Simulation summary

| formula | system | method | remark | stable charge state at the VBM of amorphous InGa3Zn2O8 [e] |
|---|---|---|---|---|
| an O vacancy with added NH near the interface of amorphous HfO2 on amorphous InGa3Zn2O8 | 0.7 Å into the amorphous InGa3Zn2O8 from interface 1 | HSE | one site in one model; shallow levels aren't counted; the passivant doesn't stay bonded at the defect; the defect moves or rebonds away from this site; includes a wider rearrangement of the stack; a more oxidized form may be more stable | 6 |